## RbCdYBr6 in P312, trigonal
PET-OMAD-S (machine-learned potential) results
formation energy: -1.66 eV per atom

## Zr8FeNiCo2 in P422, tetragonal
DFT-PBEsol results
formation energy: -0.27 eV per atom

## ordered In0.5Al0.5BN2 in I-4, tetragonal
DFT-PBEsol results
formation energy: -0.72 eV per atom

## AuSn2 in Pnnm, orthorhombic
DFT-PBEsol results
formation energy: -0.17 eV per atom
measured: AuSn2 (ε, Pbca): formation enthalpy = -42.43 kJ/mol (273 K)

## ordered CuAl0.5Ga0.5I4 in C2, monoclinic
BEEF-vdW results
formation energy: -0.69 eV per atom

## CdHg4Zn3S8 in P3m1
DFT-r2SCAN results
formation energy: -0.55 eV per atom

## AuSn2In in P4/mmm, tetragonal
DFT-HSE06 results
remark: doubtful: it includes the strain energy of another functional's geometry
formation energy: 0.09 eV per atom

## Ca2SnSe3 in P-3m1
optB88-vdW results
formation energy: -1.68 eV per atom